When a (010)-oriented monoclinic ordered In<sub>1.5</sub>Ga<sub>0.5</sub>NAs surface [Cm, monoclinic] (5.7 Å thick layer) is calculated with HISS, the calculated bandgap is 1.60 eV.

When monoclinic ordered Hf<sub>0.5</sub>Ti<sub>1.5</sub>Ni<sub>2</sub>GaBi [C2, monoclinic] is calculated with HSE (remark: doubtful), the calculated bandgap is 0.62 eV.

When a (110)-oriented monoclinic Cs<sub>2</sub>Zn<sub>2</sub>STe<sub>2</sub> surface [C2/m, monoclinic] (8.2 Å thick layer) is calculated with r²SCAN, the calculated bandgap is 2.67 eV.

We ran HSE on the (110) surface of MgSc3Ru2 [P4/mmm] (4.5 Å film) and found that its calculated bandgap is 0.00 eV.